Task: estimate the DFT (r2SCAN) result for tetragonal Ba2Bi2Ca3O2 in P-4m2.
Answer: formation energy -1.89 eV/atom

Task: estimate the DFT (LDA) result for hexagonal AlHg2 in P63mc.
Answer: formation energy 0.03 eV/atom

Q: What does DFT (r2SCAN) give for rhombohedral InO2Rb in R-3m?
A: The formation energy is -1.77 eV/atom.

Q: What does PET-OMat-S (machine-learned potential) give for rhombohedral CsI6Tl2Y in R3?
A: The formation energy is -1.29 eV/atom.

Q: What does hybrid DFT (HSE06) give for In3Ga2Tl2P7 in R3m?
A: The formation energy is -0.21 eV/atom.

Task: estimate the hybrid DFT (HSE06) result for SrCaSn in F-43m.
Answer: formation energy -0.67 eV/atom

Q: What does PBEsol+D3(BJ) give for monoclinic As3ClI2Sr6 in C2/m (remark: doubtful: it includes the strain energy of another functional's geometry)?
A: The formation energy is -1.65 eV/atom.

Task: estimate the DFT-PBEsol result for cubic P4Pb3 in P-43m.
Answer: formation energy 0.39 eV/atom

Task: estimate the DFT (LDA) result for orthorhombic ordered Ga0.4Al0.6As0.6Sb0.4 in Imm2 (remark: doubtful: it includes the strain energy of another functional's geometry).
Answer: formation energy -0.29 eV/atom

Q: What does PET-MAD-S 1.6 (machine-learned potential) give for monoclinic ordered Cd0.25Hg0.75S0.25Se0.75 in Pm?
A: The formation energy is -0.38 eV/atom.

Q: What does PET-OMAD-S (machine-learned potential) give for tetragonal Ba2H4Pt in I4/mmm?
A: The formation energy is -0.59 eV/atom.

Q: What does DFT-PBEsol give for BaAg2SiSTe3 in Cm?
A: The formation energy is -0.58 eV/atom.

When CsBH4 (Fm-3m) is measured, the formation enthalpy is -63 kcal/mol.
Q: What does PET-OMAD-S (machine-learned potential) give for cubic cesium borohydride in F-43m?
A: The formation energy is -0.41 eV/atom.

Task: estimate the DFT-PBEsol result for monoclinic ordered Ba0.5Ca0.5Ag2S2 in C2/m.
Answer: formation energy -0.89 eV/atom

Q: What does SevenNet-0 (machine-learned potential) give for rhombohedral O12Sc6Te in R-3?
A: The formation energy is -3.10 eV/atom.

Q: What does PET-OMat-S (machine-learned potential) give for orthorhombic GaNiZn in Imma?
A: The formation energy is -0.27 eV/atom.

Q: What does GAM give for tetragonal Al2Cu3Zn in P4/mmm?
A: The formation energy is -0.15 eV/atom.

Task: estimate the PET-OMat-S (machine-learned potential) result for rhombohedral Pb3Se2Sn2Te3 in R3m.
Answer: formation energy -0.42 eV/atom

Q: What does DFT (r2SCAN) give for hexagonal Pd2SnZr in P63/mmc?
A: The formation energy is -0.73 eV/atom.

Q: What does RPA@r2SCAN give for rhombohedral magnesium hafnate in R3c (remark: doubtful: it includes the strain energy of another functional's geometry)?
A: The formation energy is -3.46 eV/atom.

Q: What does rev-vdW-DF2 give for CsK2Br3 in P-3m1?
A: The formation energy is -2.01 eV/atom.

Task: estimate the DFT (LDA) result for tetragonal Ag2RuZr in I4/mmm.
Answer: formation energy -0.17 eV/atom

Q: What does hybrid DFT (HSE06) give for PdPt3Zn4 in P4/mmm?
A: The formation energy is -0.73 eV/atom.

Q: What does BEEF-vdW give for tetragonal ordered SnSe0.8Te0.2 in I4/mmm (remark: doubtful: it includes the strain energy of another functional's geometry)?
A: The formation energy is -0.39 eV/atom.